With HSE06, we obtain for rock-salt magnesium selenide (Fm$\bar{3}$m, cubic) a computed band gap of 2.65 eV. Experimentally, MgSe (zincblende, F-43m) has a band gap of 4.0 eV.
With r2SCAN+rVV10, we obtain for diphosphorus triselenide (C2/m, monoclinic) a formation energy of 0.01 eV per atom.